Computed values

| crystal | symmetry | system | theory | remark | result |
|---|---|---|---|---|---|
| PtPd$_{3}$Te$_{8}$ | P$\bar{3}$m1, no. 164 | iron substitutional on palladium (site 2 of 2), site fraction 1/9 | HSE06 hybrid DFT | - | N(E) within ~0.4 eV of E$_{F}$ 0.316 states/eV per atom |
| Ti3Ge | Pm-3n | neutral Ti vacancy, 32-atom cell | r2SCAN meta-GGA | - | N(E) within ~0.4 eV of E$_{F}$ 1.259 states/eV per atom |
| Pt$_{5}$GaBi | P4/mmm, no. 123 | lead substitutional on bismuth, site fraction 1/4 | r2SCAN meta-GGA | - | N(E) within ~0.4 eV of E$_{F}$ 0.387 states/eV per atom |
| Hf$_{2}$Ga$_{2}$Al | P4/mbm, no. 127 | - | HSE06 hybrid DFT | - | N(E) within ~0.4 eV of E$_{F}$ 0.342 states/eV per atom |
| IrPdCo$_{2}$Si$_{2}$ | P4mm, no. 99 | - | r²SCAN+rVV10 | - | N(E) within ~0.4 eV of E$_{F}$ 0.636 states/eV per atom; near-E$_{F}$ spin polarization -56.53 %; maximum site-projected spin moment 1.107 μB |
| Co$_{4}$Ni$_{3}$Cu$_{3}$ | P3m1, no. 156 | - | r2SCAN meta-GGA | - | N(E) within ~0.4 eV of E$_{F}$ 0.808 states/eV per atom; near-E$_{F}$ spin polarization -64.32 %; maximum site-projected spin moment 1.880 μB |
| TaFe$_{2}$Sn | Fm$\bar{3}$m, no. 225 | antimony substitutional on tin, site fraction 1/8 | GGA-PBEsol | not the ground state | N(E) within ~0.4 eV of E$_{F}$ 0.673 states/eV per atom; near-E$_{F}$ spin polarization 59.48 %; total spin moment per cell 9.066 μB; maximum site-projected spin moment 0.869 μB |
| Ti$_{4}$NbNi$_{3}$Ge$_{4}$ | Pm, no. 6 | - | WC | - | N(E) within ~0.4 eV of E$_{F}$ 0.715 states/eV per atom |
| Au$_{4}$In$_{7}$Bi | P$\bar{4}$3m, no. 215 | antimony substitutional on bismuth, site fraction 1/4 | GGA-PBEsol | doubtful | N(E) within ~0.4 eV of E$_{F}$ 0.312 states/eV per atom |
| PdAgSn$_{4}$ | P4/mmm, no. 123 | - | SG4 | doubtful | N(E) within ~0.4 eV of E$_{F}$ 0.474 states/eV per atom |
| Ag3SnSe3 | R-3 | Ge substituting for Sn, 1 in 4 | GGA-PBEsol | - | N(E) within ~0.4 eV of E$_{F}$ 0.308 states/eV per atom |
| 3R-TaSe2 | R3m | - | r²SCAN+D3(BJ) | - | N(E) within ~0.4 eV of E$_{F}$ 0.629 states/eV per atom |